Simulation summary

r2SCAN+rVV10 gives the reaction N-H* + TiF4 → N-TiF3* + HF (first ligand exchange) on TiN(111) surface with every next-layer N site occupied by NH (cell cross-section 0.93 nm² parallel to the surface) a zero-point correction to the reaction energy (from the separated reactants to the separated products) of -0.05 eV.
PBEsol gives the band of the O-H stretch of OH bonded to Hf (the 2nd highest in wavenumber of 3 such; one mode per cell) at the reacting site before the step Hf-O-H* + InMe3 → Hf-O-InMe2* + CH4 (earlier: HfCl4 binds at O-H and loses Cl as HCl, then H2O replaces the grafted group's Cl with OH, releasing HCl (three times)) on SiO2(101) (α-cristobalite, 4.9 single silanols/nm²) (cell covering 1.6 square nanometres) (remark: such values missed their lab check in r2SCAN+rVV10) a harmonic wavenumber of 3752 cm-1.
r2SCAN+rVV10 predicts that the band of the symmetric Mo-Cl stretch of Cl bonded to Mo (one mode per cell) at the reacting site before the step N-MoCl4* + NH3 → N-MoCl3(NH2)* + HCl (earlier: MoCl5 binds at N-H and loses Cl as HCl; one surface proton had also moved) on β-Si3N4(0001) with 6.0 NH2 and 6.0 NH per nm² (1.5 nm² cell) (remark: not checked against measurements; less sure, as it couples to atoms that were held) has an infrared intensity (per cell, field normal to the surface) of 13 km/mol.
RPBE//rev-vdW-DF2 predicts that the dissociation of adsorbed CH3C(CH2)NH2 into adsorbed CH3C(CH)NH2 and H on the Co/Si-terminated CoSi2(110) surface (remark: not checked against measurements) has a reaction energy (each species adsorbed separately) of 0.27 eV.
r2SCAN gives an O atom (bonded to 2 In, 1 Ga and 1 Zn; 2.84 Å from the defect) at an O vacancy holding one H (charge +1; as H on metal; the missing O was bonded to 2 In, 1 Ga and 1 Zn; nearest metals Ga at 2.1 Å, In at 2.2 Å, Zn at 2.3 Å, In at 2.9 Å and Ga at 3.5 Å) in amorphous In-Ga-Zn oxide (In:Ga:Zn = 2:3:1) (remark: such values missed their lab check; a learned potential made the glass) a quadrupole coupling C_Q of ¹⁷O of 3.01 MHz and a field-gradient asymmetry η of 0.66.
r2SCAN+rVV10 predicts that a freestanding (110)-oriented rutile GeO2 (P42/mnm) film 4 cation layers thick (2 by 1 cell, each surface having taken up 2 HCl for every 36 Å²) (remark: not checked against measurements) has an effective coordination number in cation layer 1 (counted from the surface, mean of both faces) of 6.0 and an effective coordination number in cation layer 2 (counted from the surface, mean of both faces) of 6.0.
rev-vdW-DF2 predicts that the reaction Ni(Me-amd)2(g) + 4 H2O2(g) → Ni(s) + 4 CO2(g) + 4 HCN(g) + 11 H2(g) (Me-amd: N,N'-dimethylacetamidinate) (remark: this method missed its lab check, putting depositions too far uphill) has an electronic reaction energy of -3.42 eV, a reaction free energy with each gas at 1 bar (200 °C) of -14.41 eV, a reaction free energy with each gas at 1 bar (300 °C) of -16.18 eV and a reaction free energy with each gas at 1 bar (400 °C) of -17.98 eV.
HSE06 on r2SCAN geometries gives a Ga atom (bonded to 5 O at 1.86 to 2.06 Å) in amorphous In-Ga-Zn oxide (In:Ga:Zn = 1:4:1) (defect-free, quenched sample 6) (remark: such values missed their lab check; a learned potential made the glass) a quadrupole coupling C_Q of ⁷¹Ga of -16.0 MHz.
DD-RSH-CAM gives a B(i) center in ordered Mg0.125Zn0.875Se (F-43m, No. 216) (ordered alloy) (remark: a lower state may be missing; this method missed its lab check) a transition level above valence band (+1/0) of 2.34 eV, a transition level below conduction band (+1/0) of 0.86 eV, a transition level above valence band (0/-1) of 2.75 eV and a transition level below conduction band (0/-1) of 0.45 eV.
r2SCAN+rVV10 gives zinc blende ZnO with Ce on 4.17% of the cation sites and compensating vacancies on 4.17% of the cation sites (stress-free, one quasi-random Zn44Ce2O48 cell) (remark: not checked against measurements) a lattice constant a of 4.541 Å.
r2SCAN predicts that an ordered substitutional alloy with Sb occupying 1/8 of the As sites in GaAs (F-43m, No. 216) (neutral Ga8As7Sb supercell, space group F-43m, uniaxial tension along [111], all other stress components relaxed) has a distance between the Ga-As neighbours that the load stretches most (at 0% tensile strain) of 2.484 Å, a distance between the Ga-As neighbours that the load stretches most (at 1% tensile strain) of 2.501 Å, a distance between the Ga-As neighbours that the load stretches most (at 2.5% tensile strain) of 2.528 Å, a distance between the Ga-As neighbours that the load stretches most (at 5% tensile strain) of 2.579 Å, a distance between the Ga-As neighbours that the load stretches most (at 7.5% tensile strain) of 2.637 Å and a distance between the Ga-As neighbours that the load stretches most (at 10% tensile strain) of 2.710 Å.
DD-PBE0 on HSE06 geometries predicts that a Nb(Zr)-F(i) pair in monoclinic ZrO2 (P2_1/c, No. 14) (charge +1, spin 1/2, about C1 symmetry, nucleus: O with 1 F at 2.11 Å, 3 Zr at 2.20 to 2.25 Å and 1 O at 2.25 Å, with the most spin) (remark: a lower, rearranged state exists) has an isotropic ¹⁷O hyperfine coupling a of -57.3 MHz, an axial ¹⁷O hyperfine coupling b (A∥ = a + 2b) of -115 MHz, a quadrupole coupling eQVzz/h of ¹⁷O of -11.5 MHz and a net spin on the atom (in its Voronoi cell) of 0.719 electrons.
RPBE//r2SCAN+rVV10 gives the etch step *ReCl2 + *Cl → ReCl3(g) (the Re is an adatom, and takes Cl from the terrace) on Re(0001) + 3.8 Cl nm⁻² (terrace) (simulation cell with a 1.05 nm² cross-section parallel to the surface) (remark: not checked against measurements; the open-shell product is less sure) a reaction energy (to the separated products) of 4.14 eV and a desorption energy of the gaseous product of 3.61 eV.
LAK on r2SCAN geometries gives an O atom (bonded to 1 In and 3 Ga; 3.86 Å from the defect) at an O vacancy holding two H (charge 0; as two H on metals; the missing O was bonded to 2 In and 1 Ga; nearest metals Ga at 1.9 Å, Ga at 2.7 Å, In at 2.9 Å, Ga at 3.2 Å and In at 3.3 Å) in amorphous indium gallium oxide with an atomic In:Ga ratio of 1:2 (remark: such values missed their lab check; a learned potential made the glass) a quadrupole coupling C_Q of ¹⁷O of -2.68 MHz.
rev-vdW-DF2 on r2SCAN+rVV10 geometries gives one triplet O2 molecule in amorphous-phase Nb2O5 (guest in the most stable position of one cell, its centre 2.87 Å from the nearest atom of the empty glass, nearest guest–host pair O–O at 2.92 Å) (remark: not checked against measurements; a learned potential made the glass; the search can miss sites where the gas takes an electron or reacts) a solution energy (from the free gas, negative if bound) of -0.21 eV.
G0W0 from r2SCAN + r2SCAN relaxation energies predicts that Ru on Al's site in luzonite Ga3AlAs4 (P-43m) (an ordered alloy) (remark: less sure for a partly filled d or f shell; not converged with the cell's size; not checked against measurements) has a transition level above valence band (+1/0) of 0.94 eV.